Simulation summary

| Crystal | Symmetry | Method | Result | measured |
|---|---|---|---|---|
| orthorhombic AsB4P3 | Pmn21, no. 31 | r²SCAN | density 3.61 g/cm³; energy above competing phases 24 meV/atom; cohesive energy 5.08 eV/atom | - |
| triclinic Mo2O12P3Sr | P-1, no. 2 | r2SCAN+U | density 3.80 g/cm³; energy above competing phases -3 meV/atom | - |
| tetragonal Ba2CaI2O2 | I4/mmm, no. 139 | r²SCAN | density 5.10 g/cm³; energy above competing phases 84 meV/atom; cohesive energy 4.66 eV/atom | - |
| Fe2N | P-1 | r²SCAN | density 6.81 g/cm³; energy above competing phases 88 meV/atom; cohesive energy 4.73 eV/atom; states at Fermi level 0.47 per eV per atom | Fe2N (phase not stated): density 7.08 g/cm³ (X-ray density) |
| La4MgSb5 | I4/m | r²SCAN | density 5.78 g/cm³; energy above competing phases 135 meV/atom; cohesive energy 4.19 eV/atom; states at Fermi level 0.66 per eV per atom | - |
| tetragonal CsGaPt2 | I-42d, no. 122 | r2SCAN+rVV10 | density 9.30 g/cm³; energy above competing phases 498 meV/atom; cohesive energy 3.92 eV/atom; states at Fermi level 0.00 per eV per atom | - |
| tetragonal TaTe4 | P4/mcc, no. 124 | r2SCAN+rVV10 | density 7.80 g/cm³; energy above competing phases 17 meV/atom; cohesive energy 3.95 eV/atom; states at Fermi level 0.28 per eV per atom | - |
| orthorhombic OSnZr3 | Cmcm, no. 63 | r²SCAN | density 7.45 g/cm³; energy above competing phases 98 meV/atom; cohesive energy 6.05 eV/atom; states at Fermi level 0.56 per eV per atom | - |